Calculated properties

r2SCAN run on Sc₂GaAlN₄ (scandium gallium aluminum nitride) in P4/mmm, no. 123, at a pressure of 4.5 GPa (remark: without LO-TO splitting) finished: highest zone-center phonon frequency = 769 cm⁻¹
PBEsol run on NiAuSn in I4/mmm, +1.5% uniaxial strain along [100] (remark: without LO-TO splitting) finished: highest zone-center phonon frequency = 203 cm⁻¹